HSEsol gives Ti2HgI3Br (Cm) (remark: doubtful: it includes the strain energy of another functional's geometry) an energy of mixing from Ti2HgBr4 and Ti2HgI4 in the C2/m structure of 11.04 meV/atom.